Computed values

Compound  Space group  Functional  Result
Ga$_2$SeS$_4$  C2/m  r2SCAN+D3(BJ)  average Se nearest-neighbor distance 2.540 Å; average S nearest-neighbor distance 2.263 Å
Ag2GaBSeS3  P1  r²SCAN  average Se nearest-neighbor distance 2.105 Å
Ba$_4$Si$_2$Se$_7$S  Pm  r²SCAN  average Se nearest-neighbor distance 2.272 Å; average S nearest-neighbor distance 2.124 Å
La2Al2Se3S  Pm  r²SCAN  average Se nearest-neighbor distance 2.539 Å; average S nearest-neighbor distance 2.625 Å